Calculated properties

Crystal & Case & Theory & Remark & Infrared intensity I⊥ (per cell, field perpendicular to the surface plane) [km/mol] \\
\hline
Q³ α-cristobalite SiO2(101) surface (4.9 SiOH nm⁻²) & band of the skeletal bend at Ru bonded to six C and O (mixed with the skeletal bend at C bonded to O and Ru; skeletal bend at CH bonded to two C and Ru; one mode per cell) at the reacting site after the step Ru(chd)(CO)3 → Ru(chd)(CO)2* + CO (chd = 1,3-cyclohexadiene), 1.6 nm² cell & r2SCAN+rVV10 & not checked against measurements; the product may have lower forms & 9.2 \\